First-principles data

Task: estimate the DFT-r2SCAN result for Sn2Zr2CsTe2(001) (I4/mmm, No. 139).
Answer: surface energy σ 0.2 J m-2

Task: estimate the r2SCAN+rVV10 result for the (001) surface of Ba2SbH (P4/nmm).
Answer: surface energy σ 0.4 J m-2

Task: estimate the DFT-PBE result for MgCu2-type Os2Ce(111) (another cut).
Answer: surface energy σ 1.9 J m-2

Q: What does DFT-PBE give for SnIrCs(001) (P4/nmm, No. 129)?
A: The surface energy σ is 0.0 J m-2.